Calculations on the (110) surface of L10 CoPt (P4/mmm) (5.6 Å film) with GGA-PBEsol yield a D(E) averaged from about 0.2 eV below to about 0.2 eV above EF of 1.724 states/eV per atom and a highest spin magnetic moment among all atomic sites of 2.028 μ_B.
With PW91, we obtain for the Pb3Si2C(100) surface (#119) (4.1 Å film) a D(E) averaged from about 0.2 eV below to about 0.2 eV above EF of 0.163 states/eV per atom.
Calculations on the fluorite-type cobalt disilicide(111) surface (#225) (15.3 Å film) with r2SCAN+rVV10 yield a D(E) averaged from about 0.2 eV below to about 0.2 eV above EF of 0.448 states/eV per atom.
With r²SCAN, we obtain for Si2CGe (#156) a D(E) averaged from about 0.2 eV below to about 0.2 eV above EF of 0.222 states/eV per atom and an avg. Fermi velocity vF of 5.474 10⁵ m/s.
With GGA-PBEsol, we obtain for the Ti2CN(10-10) surface (#166) (4.3 Å film) a D(E) averaged from about 0.2 eV below to about 0.2 eV above EF of 0.564 states/eV per atom.
Calculations on Nb2SC MAX phase with r²SCAN yield a D(E) averaged from about 0.2 eV below to about 0.2 eV above EF of 0.393 states/eV per atom.
With r²SCAN, we obtain for the AgNiAl(110) surface (#107) (10.6 Å film) a D(E) averaged from about 0.2 eV below to about 0.2 eV above EF of 0.507 states/eV per atom.
Calculations on the (111) surface of Te (Pm-3m) (7.3 Å film) with LDA (remark: doubtful) yield a D(E) averaged from about 0.2 eV below to about 0.2 eV above EF of 0.864 states/eV per atom.
With LDA, we obtain for the C40 tantalum disilicide(0001) surface (4.4 Å film) a D(E) averaged from about 0.2 eV below to about 0.2 eV above EF of 0.623 states/eV per atom.
Calculations on the (101) surface of FeSn2 (I4/mcm) (8.1 Å film) with r²SCAN (remark: not the ground state) yield a D(E) averaged from about 0.2 eV below to about 0.2 eV above EF of 0.551 states/eV per atom, a near-EF spin polarization of -19.20 % and a highest spin magnetic moment among all atomic sites of 2.666 μ_B.
With GGA-PBE, we obtain for a (100)-cut slab of Ta3B2 (about 9 Å thick, with Nb for the outermost Ta) a D(E) averaged from about 0.2 eV below to about 0.2 eV above EF of 0.565 states/eV per atom.
Calculations on NbWS2Te2 (#8) with r2SCAN+D3(BJ) yield a D(E) averaged from about 0.2 eV below to about 0.2 eV above EF of 0.606 states/eV per atom.
Calculations on the Ni3Fe(100) surface (#139) (7.1 Å film) with GGA-PBE yield a D(E) averaged from about 0.2 eV below to about 0.2 eV above EF of 1.167 states/eV per atom, a near-EF spin polarization of -65.84 % and a highest spin magnetic moment among all atomic sites of 3.017 μ_B.
With r2SCAN+rVV10, we obtain for a sheet of ReSSe (P-3m1) (1 layer) a D(E) averaged from about 0.2 eV below to about 0.2 eV above EF of 0.562 states/eV per atom.
With revPBE, we obtain for CoPt2Cu (#47) a D(E) averaged from about 0.2 eV below to about 0.2 eV above EF of 0.869 states/eV per atom, an avg. Fermi velocity vF of 3.522 10⁵ m/s, a near-EF spin polarization of -56.34 % and a highest spin magnetic moment among all atomic sites of 1.965 μ_B.
With GGA-PBE, we obtain for the rutile-type chromium dioxide(100) surface (6.6 Å film) a D(E) averaged from about 0.2 eV below to about 0.2 eV above EF of 0.398 states/eV per atom, a near-EF spin polarization of 99.99 % and a highest spin magnetic moment among all atomic sites of 2.311 μ_B.
With PW91, we obtain for a (110) film of TaC (about 8 Å thick, with W for the outermost Ta) a D(E) averaged from about 0.2 eV below to about 0.2 eV above EF of 0.569 states/eV per atom.
With GGA-PBEsol, we obtain for FeB-type TiSi (Pnma) a D(E) averaged from about 0.2 eV below to about 0.2 eV above EF of 0.313 states/eV per atom.
With GGA-PBE, we obtain for the IrPt(100) surface (#12) (13.5 Å film) a D(E) averaged from about 0.2 eV below to about 0.2 eV above EF of 1.424 states/eV per atom.
With r²SCAN, we obtain for Li2AgP (P63/mmc) a D(E) averaged from about 0.2 eV below to about 0.2 eV above EF of 0.056 states/eV per atom.
Calculations on a (001)-cut slab of MoPt2 (about 12 Å thick, with Ni for the outermost Pt) with optB88-vdW yield a D(E) averaged from about 0.2 eV below to about 0.2 eV above EF of 1.033 states/eV per atom.
With GGA-PBE, we obtain for the fcc silver(111) surface (4.7 Å film) (remark: doubtful) a D(E) averaged from about 0.2 eV below to about 0.2 eV above EF of 0.289 states/eV per atom.
With GGA-PBE, we obtain for the TaSiC2(11-20) surface (#186) (4.8 Å film) a D(E) averaged from about 0.2 eV below to about 0.2 eV above EF of 0.282 states/eV per atom.
With optB88-vdW, we obtain for a (10-10) slab of platinum diantimonide (PtSb2) (#164) (10.4 Å film) a D(E) averaged from about 0.2 eV below to about 0.2 eV above EF of 0.452 states/eV per atom.